Computed values

crystal	symmetry	functional	result
CrNi14Zn	P4/mmm	r2SCAN meta-GGA	smallest nickel–nickel separation d_min 2.45 Å; Cr–Ni nearest-neighbor distance 2.48 Å; Ni–Zn nearest-neighbor distance 2.48 Å
Ba₂InZrSe₅	Cmc2₁, no. 36	r2SCAN+rVV10	In–Se nearest-neighbor distance 2.52 Å; Zr–Se nearest-neighbor distance 2.60 Å; Ba–Se nearest-neighbor distance 3.23 Å
KIF	I4/mmm, no. 139	r2SCAN+rVV10	K–F nearest-neighbor distance 2.55 Å; I–F nearest-neighbor distance 2.61 Å
Y₂Ru₅B₄	Fmmm, no. 69	r2SCAN meta-GGA	Ru–B nearest-neighbor distance 2.10 Å; Y–Ru nearest-neighbor distance 3.02 Å
TiMnRhPt	F-43m, no. 216	r2SCAN meta-GGA	Mn–Rh nearest-neighbor distance 2.68 Å; Ti–Pt nearest-neighbor distance 2.68 Å; Ti–Rh nearest-neighbor distance 2.68 Å
Co₄RhS₈	C2/m, no. 12	r2SCAN meta-GGA	Co–S nearest-neighbor distance 2.17 Å; Rh–S nearest-neighbor distance 2.38 Å
CdCoF6	R-3	r2SCAN+U	Co–F nearest-neighbor distance 1.79 Å; Cd–F nearest-neighbor distance 2.23 Å
CsTc(SO₄)₂	P-3, no. 147	r2SCAN meta-GGA	S–O nearest-neighbor distance 1.45 Å; Tc–O nearest-neighbor distance 2.07 Å; Cs–O nearest-neighbor distance 3.10 Å
Y3Ru2Sn3	C2/m	r2SCAN meta-GGA	Ru–Sn nearest-neighbor distance 2.61 Å; Y–Ru nearest-neighbor distance 2.65 Å; Y–Sn nearest-neighbor distance 3.17 Å; smallest tin–tin separation d_min 3.32 Å
K₂NaNpBr₈	P2/m, no. 10	r2SCAN+rVV10	Np–Br nearest-neighbor distance 2.75 Å; smallest bromine–bromine separation d_min 2.85 Å; Na–Br nearest-neighbor distance 2.94 Å; K–Br nearest-neighbor distance 3.20 Å
PtCuZnAl	F-43m	r2SCAN meta-GGA	Cu–Zn nearest-neighbor distance 2.60 Å; Pt–Al nearest-neighbor distance 2.60 Å; Pt–Zn nearest-neighbor distance 2.60 Å
Ag₄Au₃Sn₂	C2/m, no. 12	r2SCAN meta-GGA	smallest silver–silver separation d_min 2.91 Å; Ag–Au nearest-neighbor distance 2.92 Å; Au–Sn nearest-neighbor distance 2.92 Å